{"compound": "Cs2LuGaO4", "space_group": "Cmc21", "method": "r2SCANh", "calculated least direct gap [eV]": 4.47, "density [g/cm³]": 5.51}
{"compound": "CuAlSi2P4", "space_group": "I-4", "method": "HSE06", "calculated least direct gap [eV]": 1.66, "density [g/cm³]": 3.04, "energy above competing phases [meV/atom]": -11}
{"compound": "Cs2BeGeTe4", "space_group": "Fddd, no. 70", "method": "HSE06", "calculated least direct gap [eV]": 1.82, "calculated band gap with spin-orbit coupling [eV]": 1.51}
{"compound": "Cu6HfTaTe7I", "space_group": "R3m, no. 160", "method": "HSE06", "calculated least direct gap [eV]": 0.70}
{"compound": "NaAsTeO6", "space_group": "P321, no. 150", "method": "HSE06", "calculated least direct gap [eV]": 3.14}
{"compound": "Na2Cd3SnO6", "space_group": "Fddd", "method": "HSE06", "calculated least direct gap [eV]": 2.38, "density [g/cm³]": 6.58, "energy above competing phases [meV/atom]": 31}
{"compound": "Hf6CCl12", "space_group": "R-3, no. 148", "method": "HSE06", "calculated least direct gap [eV]": 1.16}
{"compound": "Ti2O3", "space_group": "Cc", "method": "r2SCAN+U", "calculated least direct gap [eV]": 1.12}
{"compound": "CuAl2GeSiAs5", "space_group": "C2", "method": "HSE06", "calculated least direct gap [eV]": 1.35, "density [g/cm³]": 4.48, "energy above competing phases [meV/atom]": 15}
{"compound": "Zn3BeSi2O8", "space_group": "R3, no. 146", "method": "HSE06", "calculated least direct gap [eV]": 5.40}
{"compound": "YAsO3", "space_group": "P21/c, no. 14", "method": "HSE06", "calculated least direct gap [eV]": 4.08, "calculated band gap with spin-orbit coupling [eV]": 3.97}
{"compound": "AlSb", "space_group": "Pbam, no. 55", "expt.": "AlSb (F-43m): smallest direct gap = 2.22 eV (single crystal, 300 K, p-type, electroreflectance)", "method": "HSE06", "calculated least direct gap [eV]": 1.63}